First-principles data

We ran HSE06 on r2SCAN geometries on substitutional P on the C site at the C core of a Lomer dislocation in SiC in F-43m, no. 216 (Burgers vector 1/2⟨110⟩, line along ⟨110⟩, glide plane (001), core structure: 5/7 ring, one defect per 12.3 Å of line) (remark: the same calculation in r2SCAN missed its lab check in Si; the crystal between the cell's cores is strongly sheared) and found that its binding energy to the dislocation (positive if they attract, charge +1) is 1.41 eV.

When Zr_i at the interstitial-type Frank partial in Si in Fd-3m, no. 227 (Burgers vector 1/3⟨111⟩, line along ⟨110⟩, fault plane (111), core structure: 5/7 ring, with every atom fourfold, one defect per 15.4 Å of line) is calculated with HSE06 on r2SCAN geometries (remark: the same calculation in r2SCAN missed its lab check), the binding energy to the dislocation (positive if they attract, Fermi level 0.19 eV above the valence band) is 1.58 eV and the binding energy to the dislocation (positive if they attract, Fermi level 0.8 eV above the valence band) is 1.88 eV.